Calculated properties

crystal, symmetry, system, functional, remark, result
Al5NPAs3, Imm2, -, DFT (r2SCAN), -, calculated band gap 1.40 eV
trigonal Au1 In9 Ni5, "P31m, no. 157", -, PET-OMat-S (machine-learned potential), without LO-TO splitting, top optical phonon 214 cm-1
HfSnS4, P-3m1, on the lattice of HfTiS4, TASK, doubtful, hole mass (harmonic mean over directions) 2.290 m_e
monoclinic Al1 Cu4 In1 S6, "Cm, no. 8", [001] axis strained uniaxially by +2%, CHGNet 0.3.0 (machine-learned potential), -, volume 19.4 Å³/atom
tetragonal Co1 Fe4 Pd3, "P4/mmm, no. 123", -, DFT (r2SCAN), -, volume 13.2 Å³/atom
tetragonal Ba2 Ge1 O6 Ta1, "P4/mmm, no. 123", -, DFT (r2SCAN), -, density of states within about 0.2 eV of the Fermi level 0.074 states/eV per atom; shear modulus (Hill average) 90.91 GPa; Young's modulus (Hill average) 220.5 GPa; elastic constant C11 309.2 GPa; elastic constant C12 94.57 GPa; elastic constant C13 70.51 GPa
TaNbCo4Mo2, P-4m2, +1% biaxial strain in the (001) plane, DFT (r2SCAN), -, strain normal to the (001) plane -1.391 %
orthorhombic Ag3 Cu1, "Pmmn, no. 59", -, EAM (force field), -, lowest optical phonon at the zone centre (negative if imaginary) 73.60 cm⁻¹
hexagonal Ba1 Ga1 Ni2, "P6_3/mmc, no. 194", -, DFT-PBEsol, -, elastic constant C33 101.7 GPa; elastic constant C44 10.95 GPa; Poisson's ratio (Hill average) 0.333; longitudinal speed of sound in a polycrystal 3.955 km/s; transverse speed of sound in a polycrystal 1.980 km/s; elastic Debye temperature 242.8 K
tetragonal Co1 Mn2 Sc3, "P4/mmm, no. 123", -, DFT-PBEsol, -, density of states within about 0.2 eV of the Fermi level 1.135 states/eV per atom; spin polarisation near the Fermi level -57.69 %; largest spin moment on one atom 2.330 μB; magnetocrystalline anisotropy (positive for an easy axis) 0.045 meV/atom; magnetocrystalline anisotropy per volume (positive for an easy axis) 0.460 MJ/m³; orbital moment of the most magnetic element 0.021 μB
Na2MnF6, P-31m, spins alternating (11-20) planes, hybrid DFT (HSE06), -, volume 12.6 Å³/atom
monoclinic Br2 C1 O1 S1, "P2_1/c, no. 14", -, rMS-RPBEl, -, hole mass (harmonic mean over directions) 3.026 m_e